Computed values

Crystal; Symmetry; Case; measured; Theory; Remark; Conduction band minimum below the vacuum level [eV]
rhombohedral Bi2Se3; R-3m; sheet, 1 layer; -; PBEsol+D3(BJ); -; 5.1
(110) KNaH2 surface; P4/mmm, #123; 7.7 Å thick film; -; optB88-vdW; -; 1.0
CdAl2HfO6; P-3m1; (11-20) surface, 3.4 Å film; -; HSE06@PBE; -; 3.3
(11-20) SnSi2CGe2 surface; P3m1, #156; 7.6 Å thick film; -; r2SCAN meta-GGA; -; 4.7
CsICl2; R-3m; (10-10) surface, 7.2 Å film; -; r2SCAN meta-GGA; -; 3.7
rutile SnO2; P42/mnm; (001) surface, 9.7 Å film; SnO2 (P42/mnm): electron affinity 4.5 eV; r²SCAN+rVV10; -; 6.0
(100) SnGe surface; Pmma, #51; 10.8-Å-thick slab passivated with hydrogen; -; DFT (PBEsol); -; 4.0
(001) pyrite ferrous disulfide surface; Pa-3, #205; 5.3 Å thick film; -; DFT (PBE); doubtful; 4.0
SnSiO4; P21/c; (010) surface, 4.6 Å film; -; DFT (PBEsol); -; 5.9
(110) alpha-caesium chloride surface; -; 14.4 Å thick film; -; revPBE; -; 0.9
boron nitride; P-6m2, #187; atomically thin sheet, layer count 4; BN (cubic, F-43m): electron affinity -0.3 eV; HSE03; doubtful; 1.1
(010) CaPbF4 surface; P2_1/m, #11; 7.5 Å thick film; -; HSE06@PBE; -; 1.6
SnSSe; P63mc; sheet, 2 layers; -; optB86b-vdW; doubtful; 5.7
HgSO4; Pmn21; (100) surface, 16.4 Å film; -; DFT-LDA; -; 6.4
(11-20) In4AlP2As3 surface; R3m, #160; 8.5 Å thick film; -; DFT (PBE); -; 4.0
(100) ferroelectric orthorhombic zirconium(IV) oxide surface; -; 10.6 Å thick film; ZrO2 (phase not stated): electron affinity 2.4 eV; PBE0@PBE; -; 2.3
SnGeS4; P2/m, #10; atomically thin sheet, layer count 2; -; PBE+D3(BJ); -; 5.6
(010) InAlP2 surface; Cm, #8; 6.0 Å thick film; -; DFT (PBEsol); -; 4.4
ScIn3Te4; -; (100) surface slab, ca. 8 Å thick, outermost tellurium exchanged for selenium; -; PW91; -; 4.6
CdSb2; Pna21; (100) surface, 5.7 Å film; -; DFT (PBE); -; 3.5
MgGePAs; R3m; (11-20) surface, 8.0 Å film; -; DFT (PBEsol); -; 4.5
TaVO5; P21/m; (010) surface, 9.3 Å film; -; r2SCAN meta-GGA; -; 5.2
(010) Cd3Zn2Se4Te surface; Cm, #8; 6.5 Å thick film; -; SCAN; -; 4.0
chromium silicon tritelluride; R-3, #148; atomically thin sheet, layer count 2; -; rev-vdW-DF2; -; 4.7
(11-20) Ga3AlP2As2 surface; R3m, #160; 3.9 Å thick film; -; r2SCAN meta-GGA; -; 3.7
ZrNCl; R-3m; sheet, 3 layers; -; DFT-LDA; -; 5.1
(11-20) Al2PAs surface; R3m, #160; 3.9 Å thick film; -; PBE+D3(BJ); -; 3.5
(010) SrSiN2 surface; P2_1/c, #14; 10.9 Å thick film; -; DFT (PBEsol); -; 1.6
Mg2ZnCl6; C2/m, #12; atomically thin sheet, 1L; -; PBE+D3(BJ); -; 3.1
ZrSnSeS3; -; atomically thin sheet; -; HSE06 hybrid DFT; doubtful; 6.2
(11-20) In2AlP2As surface; P3m1, #156; 8.3 Å thick film; -; rev-vdW-DF2; -; 4.2
(100) Zn2CdS3 surface; Cmc2_1, #36; 11.9 Å thick film; -; DFT (PBEsol); -; 4.1